First-principles data

RPBE at r²SCAN's lattice predicts that the S–N complex (S(Si)–N(Si)) in diamond cubic Si (Fd-3m) (charge +1, C3v symmetry) has an average N–Si bond length (3 bonds of the defect N, 64-site supercell, single k-point) of 1.850 Å and an average S–Si bond length (3 bonds of the defect S, 64-site supercell, single k-point) of 2.317 Å.